Calculated properties

orthorhombic (Pca2_1) Hf0.5Zr0.5O2(001) ferroelectric capacitor with W(110) electrodes at zero bias, 8 cation planes, ordered alloy, coherently strained bcc W, abrupt single-domain, P (vs cubic fluorite) from bottom to top, O_i between cation planes 7 and 8 from the bottom, 1 per 79 Å², neutral cell | PBEsol on r2SCAN+rVV10 geometries (remark: not checked against measurements) | formation energy of the added O (relative to O2 at 0 K, uncorrected): -2.37 eV
orthorhombic (Pca2_1) Hf0.5Zr0.5O2(001) ferroelectric capacitor with Mo(110) electrodes at zero bias, 8 cation planes, ordered alloy, coherently strained bcc Mo, abrupt single-domain, P (vs cubic fluorite) from bottom to top, O_i between cation planes 3 and 4 from the bottom, 1 per 79 Å², neutral cell | RPBE on r2SCAN+rVV10 geometries (remark: not checked against measurements) | formation energy of the added O (relative to O2 at 0 K, uncorrected): 1.90 eV